Calculated properties

Compound; Case; Functional; Remark; Result
(Nd, H) co-doped anatase TiO2 (1 Nd_Ti + 1 H_i in 16 f.u.); lowest arrangement found, stress-free, space group Pm, the ideal anatase cell's axes a ≤ b; PBEsol on r2SCAN+rVV10 geometries; not checked against measurements; "average BEC of Ti along a 6.29 e; avg. Ti Born effective charge (BEC, bb component) 6.20 e; mean Born effective charge Z*cc of Ti 5.46 e; average BEC of Nd along a 4.46 e; avg. Nd Born effective charge (BEC, bb component) 4.07 e; mean Born effective charge Z*cc of Nd 4.41 e"
anatase cell of 16 TiO2 units with 1 Sc and 1 Sb occupying Ti positions; lowest arrangement found, stress-free, space group Pm, the ideal anatase cell's axes a ≤ b; PBEsol on r2SCAN+rVV10 geometries; not checked against measurements; "average BEC of Ti along a 6.35 e; avg. Ti Born effective charge (BEC, bb component) 6.30 e; mean Born effective charge Z*cc of Ti 5.58 e; average BEC of Sb along a 5.80 e; avg. Sb Born effective charge (BEC, bb component) 5.94 e; mean Born effective charge Z*cc of Sb 5.08 e"
perovskite SrTiO3 with 1 Sr replaced by Na and 1 Ti by Nb in a supercell of 8 formula units; one quasi-random cell, stress-free, space group Cm, pseudocubic axes a ≤ b ≤ c; PBEsol on r2SCAN+rVV10 geometries; not checked against measurements; "average BEC of Ti along a 6.89 e; avg. Ti Born effective charge (BEC, bb component) 6.94 e; mean Born effective charge Z*cc of Ti 6.94 e; average BEC of Nb along a 7.91 e; avg. Nb Born effective charge (BEC, bb component) 8.03 e; mean Born effective charge Z*cc of Nb 8.03 e"